Compound	Space group	System	lab value	Method	Remark	Result
baddeleyite TiO<sub>2</sub>	-	(100) facet, d<sub>slab</sub> = 9.4 Å	TiO2 (anatase, I41/amd): ionisation energy = 7.3 eV (valence band maximum relative to vacuum)	r2SCAN	-	ionisation energy 7.91 eV
trigonal ordered ZrSnS<sub>3.5</sub>Se<sub>0.5</sub>	P3m1, #156	point defect Sb<sub>Sn</sub> (site 1 of 2), dopant: Sb, 16.7%	-	HSEsol	doubtful	cell spin magnetic moment 0.500 μ_B; maximum local spin moment 0.071 μ_B
SnSi5	I-4m2	Bi substituting for Sn, 1 in 5	-	PBE	doubtful: it includes the strain energy of another functional's geometry	substitutional energy 1.09 eV
As<sub>2</sub>S<sub>3</sub>	-	free-standing 2D crystal	-	HSE06	-	electron affinity (EA) 3.40 eV